formula & space group & case & theory & remark & result \\
\hline
tetragonal Sr₈Sb₅Te & I-4 & Bi_Sb defect (site 1 of 2), 1 of 10 replaced & N12 & - & density of states within about 0.4 eV of the Fermi level 0.524 states/eV per atom \\
orthorhombic CaMgS₂ & Cmcm & - & HISS & - & calculated band gap 4.5 eV \\
monoclinic Ca₂NbN₃ & C2/c & - & HSE06 & - & calculated smallest direct gap 2.614 eV \\
monoclinic PtSnV₂Se₈ & C2/m & freestanding sheet, thickness 1 layer & HSE06+D3(BJ) & - & net magnetic moment 0.2 μB/atom \\
RbK2P & Fm-3m & S substituting for P, 1 in 8 & HSE06 & doubtful & net spin moment of the cell 1 μB \\
Sc4V3FeO12 & P-1 & - & GGA-PBEsol & doubtful & formation energy -2.8 eV/atom \\
monoclinic Co₅Al₆ & C2/m & Sn_Al defect (12-fold site), 1 of 18 replaced & rev-vdW-DF2 & - & density of states within about 0.4 eV of the Fermi level 0.467 states/eV per atom \\
RhPt2Al4 & R-3m & (0001) surface, 13.7 Å film & r²SCAN & doubtful & work function 4.3 eV \\